intermetallic Al3Zr (I4/mmm, tetragonal), native Zr interstitial, D023 structure; RPBE (remark: not checked against measurements; its lowest form is Zr on Al's site plus Al interstitial); effective energy of formation of the defect at 300 °C, stoichiometric crystal: 3.45 eV; binding energy for Zr on Al's site and Al interstitial (energy cost of separating the pair): 0.19 eV
sapphire (Al2O3), substitutional P on the O site, in its lowest form at each charge; HSE06 (remark: not checked against measurements); lowest diagonal component of the elastic dipole tensor in its principal axes, for charge state +1 and a Fermi level at the valence band edge (positive if it swells the crystal): 13.4 eV; middle of the three eigenvalues of the elastic dipole P, charge state q = +1, Fermi level pinned at the VBM, P > 0 for expansion: 25.0 eV; largest eigenvalue of the defect force-dipole tensor at charge +1, with the Fermi level at the valence band edge (positive when the defect expands the lattice): 39.4 eV
one F atom replacing one O atom in amorphous In-Zn oxide (In:Zn atomic ratio 1:2), at an O site originally bonded to Zn at 1.88 Å, In at 2.03 Å, In at 2.05 Å; DD-PBE0 (remark: a learned potential made the glass; not checked against measurements; one site in one model); ΔE for filling V_O with ½F2 (q = 0 → +1, E_F = E_CBM, negative if favorable): -3.40 eV; ΔE for filling V_O with ½F2 (q = +2 → +1, E_F = E_CBM, negative if favorable): -5.06 eV
the gas-phase reaction Ti(tBu)Cl3 → TiHCl3 + Me2C=CH2; ωB97M-V//PBE0-D3(BJ) (remark: not checked against measurements); ΔH‡ (298 K), one step: 136.9 kJ/mol; G_TS − G_reactants at 298 K and 1 bar, single step: 138 kJ/mol; G_TS − G_reactants at 500 K and 1 bar, single step: 138 kJ/mol; G_TS − G_reactants at 700 K and 1 bar, single step: 138 kJ/mol
bare Si(111), with adatoms and rest atoms (2×2), Hf atom (in Cl3Hf; bonded to 3 Cl, and to 2 Si of the surface) of reacted HfCl4 (split into Cl3Hf (on Si) and Cl (on Si)), coverage 0.65 per nm²; r2SCAN ΔSCF on r2SCAN+rVV10 geometries (remark: not checked against measurements; the real surface's full reconstruction is left out; other products may be lower; less sure, as electrons probably drifted into a level that the hole pulls down; less sure for a transition metal in a compound); ΔBE(Hf 4f7/2) vs. gas-phase HfCl4 (reference Hf bonded to 4 Cl): -3.32 eV; Hf 4f7/2 core-level shift minus its initial-state part, relative to Hf bonded to 4 Cl in gas-phase HfCl4: -2.34 eV
isolated neutral As–I atom pair, lowest electronic state found, classical scattering by the repulsive part of the potential, by centre-of-mass energy; scalar-relativistic CCSD(T) (remark: not checked against measurements); transport cross section at 100 eV: 5.05 Å²; transport cross section at 300 eV: 3.13 Å²
overall reaction MoF6(g) + (3/2) N2H4(g) = Mo(s) + (3/2) N2(g) + 6 HF(g); ωB97M(2) with measured sublimation enthalpies (remark: the same calculation in ωB97M-V missed its lab check); enthalpy change of the reaction at 298 K: -1.62 eV
β-Si3N4 (P63/m), Pd on Si's site, net spin 2 μB at charge 0 and 3 μB at charge -1; HISS (remark: the spin is unsure; this method missed its lab check); transition level ε(0/−) measured from the VBM: 1.58 eV; transition level ε(0/−) measured down from the CBM: 5.05 eV